Calculated properties

r2SCAN run on Rb4LiAgO4 (C2/m) finished: volume per atom = 17.8 Å³ per atom
rev-vdW-DF2 run on TlOH (R-3m, #166) finished: volume per atom = 18.0 Å³ per atom